Formula & Symmetry & Case & Theory & Density of states within about 0.4 eV of the Fermi level [states/eV per atom] \\
\hline
W2Mo2NbCrC6 & Cm & -2.4% biaxial strain in the (001) plane & optB88-vdW & 0.353 \\